First-principles data

gas-phase dissociative electron attachment e⁻ + AlCpH2 → AlCpH + H⁻; ωB97M-V//ωB97X-D3(BJ) (remark: not checked against measurements); thermochemical threshold at 0 K: 2.64 eV